Crystal	Symmetry	Theory	Misfit strain for the best simple symmetry-preserving match to MoS2(0001) [%]
2H-WSe2	P63/mmc	r2SCAN+rVV10	3.84